According to r²SCAN, La2AuAl (space group No. 123) has an electrons per atom (filled shells, Al 3p) of 2.0 and a band centre from the Fermi level (filled shells, Al 3p) of -1.37 eV.

At the r²SCAN level, Sr3Pd2Al (space group No. 14) shows an electrons per atom (filled shells, Pd 4d) of 9.6, a band centre from the Fermi level (filled shells, Pd 4d) of -3.06 eV, an electrons per atom (filled shells, Al 3p) of 2.5 and a band centre from the Fermi level (filled shells, Al 3p) of -2.32 eV.

According to r²SCAN, MnFe3Ga (space group No. 11) has an electrons per atom (filled shells, Mn 3d) of 5.7, a band centre from the Fermi level (filled shells, Mn 3d) of -2.19 eV, an electrons per atom (filled shells, Fe 3d) of 6.8, a band centre from the Fermi level (filled shells, Fe 3d) of -2.51 eV, an electrons per atom (filled shells, Ga 4s) of 1.3 and a band centre from the Fermi level (filled shells, Ga 4s) of -7.48 eV.

At the r²SCAN level, LaIr3B2 (space group No. 191) shows an electrons per atom (filled shells, B 2p) of 2.5 and a band centre from the Fermi level (filled shells, B 2p) of -4.91 eV.